crystal	space group	method	result
CsAuSe2	#63	HSE06	computed min. direct gap 1.93 eV; computed Eg (with SOC) 1.72 eV; computed spin-orbit-corrected direct band-gap energy 1.93 eV
Fr3SiSe3	#12	r²SCAN+rVV10	computed min. direct gap 2.61 eV; computed Eg (with SOC) 2.29 eV; computed spin-orbit-corrected direct band-gap energy 2.58 eV
C5H5N6NaO	#14	HSE06	computed min. direct gap 4.54 eV; computed Eg (with SOC) 4.54 eV
MgW4O12	P1	r²SCAN+U	computed min. direct gap 0.81 eV; computed Eg (with SOC) 0.56 eV
C25H31O2Rh	P1	HSE06	computed min. direct gap 3.49 eV; computed Eg (with SOC) 3.48 eV
GdY3S6	#11	HSE06	computed min. direct gap 1.85 eV
PbNp2O8	C2/m	HSE06	computed min. direct gap 2.20 eV; computed Eg (with SOC) 1.80 eV; computed spin-orbit-corrected direct band-gap energy 1.85 eV
C8H13BaCoNO10	#2	HSE06	computed min. direct gap 5.10 eV
C7H6AgNO2	Pna21	HSE06	computed min. direct gap 3.69 eV; computed Eg (with SOC) 3.67 eV
CeMg2TiN4	#31	HSE06	computed min. direct gap 2.76 eV; computed Eg (with SOC) 2.70 eV
KBa2TcO6	#14	HSE06	computed min. direct gap 2.67 eV; computed Eg (with SOC) 2.57 eV
GeAs2Te4	#166	HSE06	computed min. direct gap 0.67 eV; computed Eg (with SOC) 0.26 eV; computed spin-orbit-corrected direct band-gap energy 0.42 eV